According to rev-vdW-DF2, CH3CH2OH adsorbed on Ru(0001) precovered with 1.3 dmpd per nm² (1.59 nm² cell, dmpd: 2,4-dimethylpentadienyl) has a minimum bond length from adsorbed-species oxygen to surface ruthenium of 2.34 Å, a longest C-H bond length in the adsorbate of 1.11 Å, an intra-adsorbate C–C bond length of 1.51 Å, a length of the C–O bond in the adsorbed state of 1.46 Å and a length of the O–H bond in the adsorbed state of 0.99 Å.